compound; space group; system; functional; ω at 50% κph accumulation [cm⁻¹]; ω at 90% κph accumulation [cm⁻¹]
SrZr4N6; Cmcm, no. 63; T = 600 K; DFT-r2SCAN; 91; 246